* SrCN2 [No. 58]: r2SCANh ΔH_f -0.98 eV per atom [lab value: SrCN2 (phase not stated): formation enthalpy -72.5 kcal/mol, or -0.786 eV/atom (298 K)]
* Ru7IrO16 [Immm]: r2SCAN+DMFT at 600 K, paramagnetic, with an assumed rate for phonons (remark: with mostly assumed scattering) DMFT resistivity at 600 K 70 micro-ohm cm, Seebeck coefficient S at T = 600 K from dynamical mean-field theory -5 μV/K
* TaLiO2 [No. 160]: DFT (r2SCAN) shear modulus 90 GPa, elastic modulus (E) 230 GPa
* Zr3PbCa2O9 [No. 62], temperature: 300: Boltzmann equation in r2SCAN mean κ_lat at T = 300 K obtained by solving the phonon Boltzmann equation with r2SCAN force constants 1.89 W/mK, lattice thermal conductivity along the least conductive direction at 300 K (BTE, r2SCAN) 1.68 W/mK, r2SCAN Boltzmann-transport lattice thermal conductivity anisotropy (highest/lowest direction) at 300 K 1.21, mode-averaged phonon linewidth normalized by frequency at 300 K with the r2SCAN meta-GGA 4.0 %, proportion of the phonon thermal conductivity due to interband tunnelling at 300 K in r2SCAN 47 %
* Os2Sn6CaF6 [No. 225]: DFT (r2SCAN) density 7.26 g cm⁻³, energy above the convex hull of competing phases 94 meV atom⁻¹, cohesive energy 4.56 eV per atom
* V2CH [No. 156], (10-11) surface plane: DFT (r2SCAN) surface energy γ 1.86 J/m^2
* Ti4Fe5Sb4 [P-43m], (310) surface: DFT (r2SCAN) surface energy γ 1.60 J/m^2
* Al2O3 [No. 160], temperature: 300, grain: 20: hybrid DFT (HSE06) HSE06 lattice thermal conductivity κ_lat in the c direction at 300 K from the phonon Boltzmann equation 17.39 W/mK [lab value: Al2O3 (phase not stated): thermal conductivity 0.35 W/(cm K) (along c, 298 K)]
* Ga2BeO4 [No. 122]: r2SCANh calculated direct band gap 4.57 eV, density 5.05 g cm⁻³, energy above the convex hull of competing phases 44 meV atom⁻¹
* Au2Ca [No. 74]: DFT (PBEsol) bulk modulus K 80 GPa
* MgSi2C2 [No. 166]: hybrid DFT (HSE06) magnetic moment per atom 0.00 μ_B/atom
* BiInLaSb [No. 11], spin-orbit: if heavy: Ziman's formula (on r2SCAN's electron-phonon coupling, with PBEsol's spin-orbit correction) r2SCAN phonon-limited temperature coefficient of resistivity α at 300 K with any correction for spin-orbit coupling 0.342 % per K
* Cu3Ge5P6 [No. 217], (100) surface plane: r2SCAN+rVV10 (remark: may be polar) surface energy γ 1.00 J/m^2
* CdAgRbTe2 [No. 62], (101) surface plane: r2SCAN+rVV10 surface energy γ 0.41 J/m^2
* TiPt2O4 [No. 141]: r2SCAN+U volume per atom 14.5 Å3/atom
* Cs5RbIn2Bi2As2 [C2/m], (100) surface: r2SCAN+rVV10 VBM depth below vacuum 2.15 eV
* CdSiSb2 [No. 115]: r2SCAN+rVV10 magnetic moment per atom 0.00 μ_B/atom
* SrAg2SiSe4 [I-42m], gap: HSE06, wavelength: 248, period: 100, width: 30, height: 150: r2SCAN with the gap of HSE06, with independent particles thin-film refractive index (n) at λ = 248 nm 2.79, extinction coefficient k of the film at 248 nm 1.42
* Pb2S3 [C2/m]: hybrid DFT (HSE06) calculated bandgap energy 0.14 eV
* AgAs2 [No. 14], temperature: 600, bands: hse06, carriers: electrons, doping: 19: r2SCAN's bands fitted to HSE06's (with spin-orbit coupling) E_g of the adopted band structure in HSE06 with spin-orbit interaction 0.95 eV
* CuTlO [No. 119], (001) surface plane: r2SCAN+U surface energy γ 0.26 J/m^2
* SrLiPO4 [No. 173]: r2SCAN, of the electrons alone, at long wavelengths double refraction 0.002, refractive index 1.614
* Ni2CaO4 [No. 62], (101) surface plane: DFT (r2SCAN) surface energy γ 1.34 J/m^2
* KTiO10N3 [No. 4]: hybrid DFT (HSE06) calculated direct band gap 4.54 eV
* Al3Ga5As8 [No. 81], (103) surface plane: DFT (r2SCAN) surface energy γ 0.97 J/m^2
* AlMgLiF6 [No. 149]: DFT (r2SCAN) ΔH_f -3.71 eV per atom
* HfZnCu2Te4 [No. 111]: r2SCAN+rVV10 calculated bandgap energy 1.57 eV
* CaPt2Al2 [I4/mmm], (112) surface: DFT (r2SCAN) surface energy γ 1.30 J/m^2
* RuOCl2 [Immm]: HSE06+D3 magnetic moment per atom 0.00 μ_B/atom
* InSc2CuS4 [No. 160]: DFT (r2SCAN) magnetic moment per atom 0.00 μ_B/atom
* ICl3 [No. 19]: HSE06+D3 calculated bandgap energy 3.22 eV
* RuSn3BeF4 [No. 215]: r2SCAN+rVV10 volume per atom 16.6 Å3/atom